Computed values

[r²SCAN] Sr3CdC4N8 (R-3m) (remark: doubtful): hole mass (harmonic mean over directions) = 1.126 m_e
[MS1] Y3InS6 (R3, #146): hole mass (harmonic mean over directions) = 0.708 m_e
[HSE] Ba3HfZr2O9 (P-3m1, #164) (remark: doubtful): hole mass (harmonic mean over directions) = 1.200 m_e
[r2SCAN+D3(BJ)] BeZnGe2As4 (I-4, #82): hole mass (harmonic mean over directions) = 0.161 m_e
[r²SCAN] MgBeSi2As4 (I-4, #82): hole mass (harmonic mean over directions) = 0.271 m_e
[HSE] Sn3PbS3Se (Cm, #8): hole mass (harmonic mean over directions) = 0.140 m_e
[vdW-DF2] Cd2Zn3SSe4 (R3m, #160): hole mass (harmonic mean over directions) = 0.300 m_e
[r2SCAN+SOC] Ba2TlInBr5Cl (P1, #1) (remark: doubtful): hole mass (harmonic mean over directions) = 2.014 m_e